First-principles data

When Zr6N5 (I4/mmm) is calculated with DFT-r2SCAN (remark: the magnetic order is undecided), the magnetic moment is 0.00 μB per atom.
We ran DFT-r2SCAN on NiPtS2 (P42/m) and found that its crystal density is 8.27 g cm⁻³, its energy above the convex hull of competing phases is 88 meV atom⁻¹ and its density of states at the Fermi energy is 0.09 per eV per atom.